Computed values

We ran PBEsol on a chalcopyrite CGSe(110) slab (film 5.9 angstroms in thickness) and found that its mean nearest-neighbor separation is 2.360 angstrom, its distance between the top and bottom atomic planes of the slab is 4.544 angstrom and its minimum interatomic distance is 2.328 angstrom.
When a neutral N vacancy (next to 3 Ti and 3 Zr) in ZrTi2N3 in P-3m1 (24-atom cell, from the pure elements) is calculated with PET-MAD-S 1.6 (machine-learned potential), the defect formation enthalpy ΔHf is 2.77 eV.
When the (100) surface of PtNiGe2 in Pmn21 (7.1 Å film) is calculated with LDA, the electronic DOS in a window of about ±0.4 eV centered on the Fermi energy is 0.488 states/eV per atom.
We ran RPBE on the (0001) surface of Na in P63/mmc (6.2 Å film) and found that its E_vac − EF is 2.86 eV. As measured, Na (Im-3m) has a work function of 2.75 eV (very pure sample).
When Cd2Zn6S6TeSe in Pm is calculated with GLLB-SC, the calculated band gap Eg is 1.38 eV.
We ran LDA on a neutral missing nitrogen atom in cubic scandium(III) nitride (Sc-rich environment, 32 atoms per supercell) (remark: doubtful: it includes the strain energy of another functional's geometry) and found that its defect formation enthalpy ΔHf is -0.67 eV.
When a 2D form of PbSnO2 in P21/m (number of layers: 2) is calculated with HSE06@PBE, the calculated band gap Eg is 2.01 eV.
When MgZr3 in Pm-3m is calculated with PW91, the electronic DOS in a window of about ±0.2 eV centered on the Fermi energy is 1.013 states/eV per atom.
When the (10-10) surface of L11 NiCu in R-3m (6.4 Å film) is calculated with PET-OMat-S (machine-learned potential), the surface energy is 2.08 J/m2.
We ran PBE on lithium on the zinc site in ZnCd3O4 in P-43m (on 1 of 4 sublattice sites) and found that its lattice parameter along the a axis is 4.990 angstrom, its average of the 4 shortest interatomic distances from the doping site is 2.053 angstrom and its volume change per atom is -0.536 %.
When a 2D form of InGaSe2 in P-3m1 (number of layers: 4) is calculated with PBEsol+D3(BJ), the hole effective mass (harmonic mean over directions) is 1.649 m_0.
We ran PET-OMAD-S (machine-learned potential) on an In2Ga2AlAs5(100) slab in Imm2 (film 8.2 angstroms in thickness) and found that its surface energy is 0.60 J/m2.